First-principles data

## low-density amorphous InGaZnO<sub>4</sub> (5.24 g/cm³), H atom (neighbours Zn at 1.56 Å (which has 2 O), Zn at 1.99 Å (4 O); nearest O at 2.50 and 2.64 Å) at an O vacancy with one H 2.5 Å away (charge 0; as H on metal; the missing O was bonded to 1 Ga and 2 Zn; the metals nearest to the vacant site are Ga at 1.7 Å, Zn at 1.8 Å, Zn at 2.2 Å, Ga at 3.5 Å and Zn at 3.6 Å)
r2SCAN results
remark: not checked against measurements; a learned potential made the glass; this form is never the stable one in HSE06
isotropic hyperfine constant A<sub>iso</sub> of ¹H: 75.5 MHz
smallest-magnitude eigenvalue of the ¹H hyperfine matrix: 73.3 MHz
second-strongest principal hyperfine coupling to the hydrogen-1 nucleus: 73.7 MHz
principal value of A(¹H) with the largest magnitude: 79.4 MHz